DFT results

DFT (PBEsol) run on PbAl2ZrO6 (P-3m1, No. 164) finished: θD from the mean sound velocity = 452.7 K
PET-OMat-S (machine-learned potential) run on Cd3PbSe4 (Pm-3m) finished: θD from the mean sound velocity = 219.7 K
DFT (PBEsol) run on BaCu2InS4 (I222, No. 23) finished: θD from the mean sound velocity = 255.4 K
optPBE-vdW run on MgHfCuZn (F-43m) finished: θD from the mean sound velocity = 313.3 K